Interstitial Cu in zinc-blende AlP [F-43m] (charge +1) was studied in HSE06, where its onsite force constant Φ_ii of the copper atom along any direction equals 3.4 eV/Å².

Within r²SCAN, a copper interstitial defect (Cu_{i}) in cubic BAs [F-43m] (q = +1) is found to have an onsite force constant Φ_ii of the copper atom along any direction of 6.2 eV/Å².